## Mg2H2O3, sheet, +1.5% biaxial strain in its plane
DFT-PBEsol results
ionisation energy: 3.80 eV

## ZrTiSn2S8, sheet, +0.75% biaxial strain in its plane
HSEsol results
ionisation energy: 7.25 eV

## zirconium nitride chloride (ZrNCl), free-standing 2D crystal, isotropic in-plane strain of +2.4%
DFT-r2SCAN results
ionisation energy: 6.88 eV

## Bi2SeTe2, free-standing 2D crystal
DFT-PBE results
ionisation energy: 5.37 eV